Computed values

pristine W(110), reaction [C5H7O2]* + MoO2Cl2 → Cl* + [C5H7O2]MoO2Cl* at a full inhibitor layer of acetylacetone (enol) (bound by Hacac → C5H7O2* + ½ H2; 2.7 per nm²), 1.48 nm² supercell by r2SCAN+rVV10 (remark: an unconfirmed saddle) -> atoms-in-molecules (AIM) charge of the reacting W atom at the transition state 0.25 e, atoms-in-molecules (AIM) charge of the reacting O atom at the transition state -1.14 e, atoms-in-molecules (AIM) charge of the reacting Mo atom at the transition state 2.40 e, atoms-in-molecules (AIM) charge of the reacting Cl atom at the transition state -0.63 e